[DFT (r2SCAN)] Ni3Zn2Ge (Cmmm): Ge 4p orbital occupancy per atom = 3.3, Ge 4p-band center vs. EF (occupied states) = -4.93 eV
[DFT (r2SCAN)] Zr2TiAuO (P4/mmm): O 2p orbital occupancy per atom = 4.8, O 2p-band center vs. EF (occupied states) = -7.89 eV
[r²SCAN+rVV10] HfTe4Br6 (P-1): Hf 5d orbital occupancy per atom = 2.5, Te 5s orbital occupancy per atom = 1.9, occupied Te 5s band center relative to the valence band maximum = -10.71 eV, Te 5p orbital occupancy per atom = 3.7, occupied Te 5p band center relative to the valence band maximum = -2.48 eV, Br 4p orbital occupancy per atom = 5.4
[r²SCAN+rVV10] C40H24F4N2O8Rh2 (P-1): N 2p orbital occupancy per atom = 3.3, occupied N 2p band center relative to the valence band maximum = -5.20 eV, H 1s orbital occupancy per atom = 0.7, occupied H 1s band center relative to the valence band maximum = -6.89 eV, Rh 4d orbital occupancy per atom = 7.6, occupied Rh 4d band center relative to the valence band maximum = -1.82 eV
[DFT (r2SCAN)] ScRh2Ge (I4/mmm): Sc 3d orbital occupancy per atom = 1.9, Sc 3d-band center vs. EF (occupied states) = -3.01 eV, Rh 4d orbital occupancy per atom = 8.4, Rh 4d-band center vs. EF (occupied states) = -2.98 eV, Ge 4s orbital occupancy per atom = 1.4, Ge 4s-band center vs. EF (occupied states) = -9.78 eV
[r²SCAN+rVV10] C16H12N8S2 (P-1): C 2p orbital occupancy per atom = 2.6, occupied C 2p band center relative to the valence band maximum = -5.63 eV, H 1s orbital occupancy per atom = 0.7, occupied H 1s band center relative to the valence band maximum = -6.89 eV, N 2p orbital occupancy per atom = 3.5, occupied N 2p band center relative to the valence band maximum = -4.71 eV
[DFT (r2SCAN)] TaNbAu (P21/m): Ta 5d orbital occupancy per atom = 4.0, Ta 5d-band center vs. EF (occupied states) = -2.10 eV, Nb 4d orbital occupancy per atom = 4.3, Nb 4d-band center vs. EF (occupied states) = -2.11 eV, Au 5d orbital occupancy per atom = 9.5, Au 5d-band center vs. EF (occupied states) = -5.41 eV
[r²SCAN+rVV10] C5H5F3N2O3 (P21/c): N 2p orbital occupancy per atom = 3.8, occupied N 2p band center relative to the valence band maximum = -5.97 eV, F 2p orbital occupancy per atom = 5.2, occupied F 2p band center relative to the valence band maximum = -5.84 eV
[DFT (r2SCAN)] Pd7Ag5 (Pmm2): Pd 4d orbital occupancy per atom = 9.4, Pd 4d-band center vs. EF (occupied states) = -2.13 eV, Ag 4d orbital occupancy per atom = 9.9, Ag 4d-band center vs. EF (occupied states) = -4.33 eV
[DFT (r2SCAN)] SnB12H12 (C2/c): H 1s orbital occupancy per atom = 0.9, occupied H 1s band center relative to the valence band maximum = -3.08 eV
[DFT (r2SCAN)] Y2MnAlC (P4/mmm): C 2p orbital occupancy per atom = 3.5, C 2p-band center vs. EF (occupied states) = -2.73 eV
[DFT (r2SCAN)] Y2Ga3Al (Cm): Y 4d orbital occupancy per atom = 2.2, Y 4d-band center vs. EF (occupied states) = -2.02 eV, Ga 4s orbital occupancy per atom = 1.0, Ga 4s-band center vs. EF (occupied states) = -6.79 eV, Ga 4p orbital occupancy per atom = 2.2, Ga 4p-band center vs. EF (occupied states) = -2.95 eV
[DFT (r2SCAN)] LiCd4F10 (C2/m): Cd 4d orbital occupancy per atom = 10, occupied Cd 4d band center relative to the valence band maximum = -4.56 eV, F 2p orbital occupancy per atom = 5.7, occupied F 2p band center relative to the valence band maximum = -1.64 eV
[r²SCAN+rVV10] thallium arsenic selenide (R3m): Se 4p orbital occupancy per atom = 4.4, occupied Se 4p band center relative to the valence band maximum = -2.13 eV
[r²SCAN+rVV10] C15H18N2O2 (P-1): N 2p orbital occupancy per atom = 3.9, occupied N 2p band center relative to the valence band maximum = -5.80 eV
[r²SCAN+rVV10] Na3LaPu2Te6 (C2/m): Te 5s orbital occupancy per atom = 1.7, occupied Te 5s band center relative to the valence band maximum = -10.55 eV, Te 5p orbital occupancy per atom = 4.6, occupied Te 5p band center relative to the valence band maximum = -2.14 eV